Calculated properties

At the r2SCAN with spin–orbit coupling level, holes in Ag2AlF5 (space group Immm) (remark: The holes are so heavy that they may hop rather than move in bands, which the calculation assumes) shows a thermopower at 600 K for a doping level of 1e+18 cm⁻³ of 838 μV K⁻¹, a thermopower at 600 K for a doping level of 1e+19 cm⁻³ of 640 μV K⁻¹, a thermopower at 600 K for a doping level of 1e+20 cm⁻³ of 442 μV K⁻¹ and a thermopower at 600 K for a doping level of 1e+21 cm⁻³ of 248 μV K⁻¹.